DFT results

## tetragonal BaKLaO9ReTi2 (P4mm)
r2SCAN+U results
E_f: -3.04 eV/atom

## cubic CoFe4Rh3 (Im-3m)
r2SCAN results
magnetic moment: 2.25 μB/atom